{"formula": "ordered Ba0.5Ca0.5Rh2In", "sg": "No. 10", "case": "+3.6% biaxial strain in the (001) plane", "xc": "SG4", "density of states within about 0.2 eV of the Fermi energy [states/eV per atom]": 0.782}
{"formula": "HfSnS3Se", "sg": "No. 8", "case": "-2.4% uniaxial strain along [010]", "xc": "v2-sregTM", "density of states within about 0.2 eV of the Fermi energy [states/eV per atom]": 0.098}
{"formula": "Re2MoTe6", "sg": "No. 12", "case": "at 2 GPa", "xc": "HLE17", "density of states within about 0.2 eV of the Fermi energy [states/eV per atom]": 0.641}
{"formula": "Ti5Mg2", "sg": "No. 12", "xc": "optB88-vdW", "density of states within about 0.2 eV of the Fermi energy [states/eV per atom]": 1.368}
{"formula": "MgLuPd4In2", "sg": "No. 166", "case": "+0.75% uniaxial strain along [0001]", "xc": "AM05", "density of states within about 0.2 eV of the Fermi energy [states/eV per atom]": 0.369}
{"formula": "WPt7", "sg": "I4/mmm", "xc": "LAK", "density of states within about 0.2 eV of the Fermi energy [states/eV per atom]": 0.896}
{"formula": "LaCu2Ga", "sg": "No. 194", "xc": "DFT-r2SCAN", "density of states within about 0.2 eV of the Fermi energy [states/eV per atom]": 0.778}
{"formula": "SrMgAg5", "sg": "No. 119", "case": "+1% biaxial strain in the (001) plane, other dimensions held", "xc": "DFT-r2SCAN", "density of states within about 0.2 eV of the Fermi energy [states/eV per atom]": 0.364, "E_strained − E_unstrained [meV atom⁻¹]": 1.940, "⟨σ_∥⟩ (tension positive) [GPa]": 1.481}
{"formula": "IrCu5", "sg": "No. 155", "case": "-2.25% biaxial strain in the (10-10) plane, other dimensions held", "xc": "HSE12s", "density of states within about 0.2 eV of the Fermi energy [states/eV per atom]": 0.271, "E_strained − E_unstrained [meV atom⁻¹]": 14.32, "⟨σ_∥⟩ (tension positive) [GPa]": -8.674}
{"formula": "ZrRuSi", "sg": "No. 189", "case": "+4.5% uniaxial strain along [11-20]", "xc": "DFT-PBEsol", "density of states within about 0.2 eV of the Fermi energy [states/eV per atom]": 0.514, "E_strained − E_unstrained [meV atom⁻¹]": 24.20, "uniaxial tensile stress (negative in compression) [GPa]": 10.73}
{"formula": "ordered SnAs0.25P0.75", "sg": "No. 221", "xc": "DFT-HSE06", "density of states within about 0.2 eV of the Fermi energy [states/eV per atom]": 0.289}
{"formula": "Ba2FePtO6", "sg": "Fm-3m", "case": "+0.8% biaxial strain in the (110) plane", "xc": "PBEsol+SOC", "density of states within about 0.2 eV of the Fermi energy [states/eV per atom]": 0.505, "maximum spin magnetic moment on a single atom [μB]": 3.651, "maximum absolute site-resolved orbital moment m_orb [μB]": 0.122}